Simulation summary

Crystal, Symmetry, Method, Remark, low-frequency dielectric constant, observed
LiGaAsCl, #24, DFT (PBE), doubtful, 21.4, -
10H-SiC, #156, DFT (PBEsol), -, 10.6, "SiC (wurtzite, P63mc): static permittivity 9.66 (six-layer hexagonal cell)"